Simulation summary

At the DFT-r2SCAN level, NiAs-type vanadium phosphide shows a theoretical band gap E_g of 0.00 eV.